Calculated properties

La3NPBi [#11] by r2SCAN meta-GGA => a-axis length 9.104 Å, b-axis lattice constant 4.379 Å, c 9.714 Å
V3W3N4 [#99] by PBEsol+DMFT => maximum long-time d-shell magnetic moment in the paramagnetic phase 0.192 μB, max. instantaneous d moment 1.746 μB
Y4SiAs2Se [#119], (100) facet, film thickness 8.6 Å by SOGGA (remark: doubtful: it includes the strain energy of another functional's geometry) => surface energy σ 0.84 J m⁻²
B2 VRu [Pm-3m], Mo substituting for Ru, 1 in 16 by r2SCAN meta-GGA => DOS near E_F (about ±0.4 eV) 1.306 states/eV per atom
Cd3Zn2S3Te2 [Cm], (010) surface, 4.2 Å film by r2SCAN meta-GGA => surface energy σ 0.29 J m⁻²
Sr2FeAsO6 [I4/m] by PBEsol+DMFT (remark: not the ground state) => maximum long-time d-shell magnetic moment in the paramagnetic phase 4.657 μB, max. instantaneous d moment 4.690 μB
CrFeSi [#216], (110) facet, film thickness 5.6 Å by r2SCAN+SOC (remark: doubtful) => magnetization M 0.85 μB per atom
BaIrPdO6 [#149], (11-20) facet, film thickness 7.8 Å by r2SCAN meta-GGA => DOS near E_F (about ±0.2 eV) 0.409 states/eV per atom, electron spin polarization in an energy window around E_F 88.31 %, largest atomic spin magnetic moment 0.889 μB
Mg2Zn5S6Se [#160], Al_Zn (site 5 of 5), site fraction 1/15 by r2SCAN meta-GGA => a-axis length 3.907 Å, c 66.87 Å, average distance from the impurity site to the 4 nearest atoms 2.294 Å, relative change in volume per atom 0.702 %
MgSn4Se5 [C2/m], I substituting for Se (site 2 of 3), 1 in 15 by r2SCAN meta-GGA (remark: doubtful: the cells may differ in a second way, such as a distortion that only some of them made, so their differences needn't come from the stated change) => substitution energy 0.81 eV
ZrTi6Ge4 [#166], (0001) facet, film thickness 7.0 Å by HSE06 hybrid DFT (remark: doubtful: it includes the strain energy of another functional's geometry) => surface energy σ 1.94 J m⁻²
Ba2Au4Ga3Sb [#115], As_Sb, site fraction 1/4 by HSE06 hybrid DFT => substitution energy 0.20 eV
CoO2, Ru_Co in a sheet, site fraction 1/12 by r2SCAN meta-GGA (remark: doubtful) => DOS near E_F (about ±0.4 eV) 0.348 states/eV per atom
SrV4O10 [#2] by HSE06 hybrid DFT => calculated energy of the lowest unoccupied state relative to the highest occupied state 2.681 eV, largest atomic spin magnetic moment 0.758 μB
SrAg2GaS4 [#121], (100) facet, film thickness 6.7 Å by HISS (remark: doubtful: it includes the strain energy of another functional's geometry) => surface energy σ 0.42 J m⁻²
CaInF6, thin (001)-oriented layer, thickness ~13 Å, Br replacing the outermost F atoms by SG4 => work function φ 7.57 eV